Calculated properties

r²SCAN run on ZrNbN2 (Pbcm) finished: formation energy = -1.58 eV/atom
r²SCAN run on Fe3 Mn7 (P21) finished: formation energy = 0.09 eV/atom
r²SCAN run on Au3 Ni2 Zn4 (C2/m) finished: formation energy = -0.18 eV/atom
r²SCAN run on Ag8 Bi1 Zn4 (I4/mmm) finished: formation energy = -0.01 eV/atom
r²SCAN run on Ir1 Nb2 V3 (P63/mmc) finished: formation energy = -0.37 eV/atom
r²SCAN run on TaVGe (P-62m) finished: formation energy = -0.43 eV/atom
r2SCAN+U run on Na1 Np1 O8 W2 (I-4) finished: formation energy = -2.59 eV/atom
r²SCAN run on YPd15Sn4 (P4/mmm) finished: formation energy = -0.57 eV/atom